DFT results

Q: What does PBEsol+SOC give for CuAl2O4 in I41/amd?
A: The density of states within about 0.4 eV of the Fermi level is 0.490 states/eV per atom, the largest spin moment on one atom is 0.630 μB and the largest orbital moment on one atom, in size is 0.137 μB.

Task: estimate the HSE06 result for the KAsF$_{6}$(001) surface in C2/m (film 12.6 angstroms in thickness).
Answer: mean distance to the nearest neighbour 1.872 Å, distance between the film's outermost nuclei 10.83 Å and shortest distance between two atoms 1.727 Å

Task: estimate the TASK result for neutral $\mathrm{V_{As}}$ (next to 1 B) in Al$_{3}$B$_{2}$As$_{5}$ in Cm (30-atom host supercell).
Answer: net spin moment of the cell 0.991 μB and largest spin moment on one atom 0.150 μB

Q: What does r2SCAN give for the (100) surface of CoNiInSb (cobalt nickel indium antimonide) in P2$_{1}$ (film 9.7 angstroms in thickness)?
A: The mean distance to the nearest neighbour is 2.516 Å, the distance between the film's outermost nuclei is 9.250 Å and the shortest distance between two atoms is 2.431 Å.